Formula & Method & Remark & Result \\
\hline
Ga$_{0.7}$Al$_{0.3}$O$_{0.91}$N$_{0.39}$ on top of InAlAs$_{2}$ & r2SCAN with hybrid band edges & a learned potential made the glass; this method failed its lab check & conduction band offset (insulator relative to the semiconductor) 0.018 eV; valence band offset (barrier for holes) 2.652 eV \\
monolayer GaSe/Ir (110) interface & r2SCAN+rVV10 with HSE06 band edges & this method failed a lab check: a barrier's change between two contacts, against spectra & barrier height Φ$_{Bn}$ 0.988 eV; barrier height Φ$_{Bp}$ 2.00 eV \\